DFT (LDA) predicts that the (100) surface plane of tetragonal trisodium orthovanadate (I-42m, tetragonal) (10.0 Å film) has a CBM depth below vacuum of 2.91 eV.